| formula | symmetry | system | functional | remark | result |
|---|---|---|---|---|---|
| InGa2Al2As5 | Cm | - | HSE06@PBE | - | calculated smallest direct gap 1.495 eV |
| WRuO5 | I4mm, no. 107 | at 3 GPa | PBE | - | magnetic moment 0.13 μB per atom |
| ordered W0.75Mo0.25SeTe | Pm, no. 6 | [001], [010] shear strain component = +1.2% | r2SCAN+rVV10 | - | energy relative to the unstrained cell 0.154 meV/atom; shear stress 0.166 GPa |
| Ti2SiTe6 | C2/m | -1% biaxial strain in the (001) plane | PBE+D3(BJ) | - | calculated band gap 0.00 eV |
| CoNi2Si6 | P-3m1 | -2.4% uniaxial strain along [0001] | PBEsol | doubtful | energy relative to the unstrained cell 7.588 meV/atom |
| ZrCl4 (zirconium tetrachloride) | P2/c, no. 13 | uniaxial [100] strain of -1.2% | PET-MAD-S 1.6+D3(BJ) (machine-learned potential) | - | energy relative to the unstrained cell 0.229 meV/atom; uniaxial stress, positive in tension -0.225 GPa |
| TaMnSe2Te2 | P-6m2, no. 187 | - | rVV10 | not the ground state | formation energy -0.39 eV per atom |
| AlInZn2O5 | P63/mmc, no. 194 | - | r2SCAN | - | volume 11.3 Å³ per atom |
| 1T-tin diselenide | - | - | LDA | - | lowest optical phonon at the zone centre (negative if imaginary) 127.2 cm⁻¹ |
| InTe (indium monotelluride) | - | 2D form, keeping the InSe lattice | LDA | without LO-TO splitting | highest zone-center phonon 231 cm⁻¹ |
| ordered ZnSe0.5Te0.5 | R3m, no. 160 | uniaxial strain ∥ [0001]: +2%, transverse dimensions constant | RPBE | - | energy relative to the unstrained cell 2.852 meV/atom; uniaxial stress, positive in tension 1.492 GPa |
| Si2As3PO14 | P1, no. 1 | under biaxial strain of +2% in the (001) plane, other dimensions fixed | PBEsol | - | calculated smallest direct gap 2.361 eV |
| Ti2PbSrO6 | I-42m, no. 121 | - | PBEsol | - | lattice constant a 5.518 Å; lattice constant c 7.840 Å; density 6.770 g/cm³; mean distance to the nearest neighbour 2.097 Å; shortest distance from O to its first shell of neighbours 1.957 Å; longest distance from O to its first shell of neighbours 1.960 Å |
| CdAu2Pr | Fm-3m, no. 225 | - | r2SCAN | not the ground state; doubtful: the cells may be in different spin or electronic states, so their differences needn't come from the stated change | magnetic moment 0.62 μB per atom |
| YCd2InO5 | P63/mmc | - | r2SCAN | - | electron effective mass 0.26 electron masses |
| M'-lutetium tantalate | - | (001)-plane biaxial strain: +3% | LAK | - | hole mass (harmonic mean over directions) 2.241 m_e; energy relative to the unstrained cell 10.43 meV/atom; mean in-plane stress, positive in tension 5.474 GPa |